* B1 InN: GGA-PBEsol highest zone-centre vibration of the computed cell 468.6 cm⁻¹